DFT results

## ZrRb$_{2}$Cl$_{4}$Br$_{2}$ (I4/mmm)
r²SCAN results
static k value: 9

## strontium stannate (Cmcm)
r²SCAN results
static k value: 12
measured: SrSnO3 (perovskite, Pnma): static permittivity = 18 (ceramic, 293 K, at 1 MHz)

## LuBaO$_{6}$Br (P312), on the lattice of BaLuO6I
GGA-PBEsol results
remark: doubtful
static k value: 14

## Cu$_{2}$BaO$_{2}$ (I4$_{1}$/amd), +4.5% shear strain between [001] and [100]
r2SCAN+D3(BJ) results
static k value: 14

## AuAgSr$_{2}$O$_{4}$ (C2/m)
r2SCAN+D4 results
remark: doubtful
static k value: 16

## GeGa2O4 (Ama2), +2% biaxial strain in the (010) plane
r²SCAN results
static k value: 9

## ordered Mg$_{0.4}$Zn$_{0.6}$Se (R3m)
r²SCAN results
static k value: 8

## GaKPH (P3m1)
r2SCAN+D4 results
static k value: 9

## AlZnAsS (R3m), +3% biaxial strain in the (10-10) plane
r²SCAN results
static k value: 10

## zinc-blende strontium oxide (F$\bar{4}$3m)
r2SCAN+D3(BJ) results
static k value: 7
measured: SrO (phase not stated): static permittivity = 13.3 (ceramic, at 1 MHz)

## strontium peroxide (Cmcm)
GAM results
static k value: 7

## Zn2Sb2O7 (C2/c)
GGA-PBEsol results
static k value: 11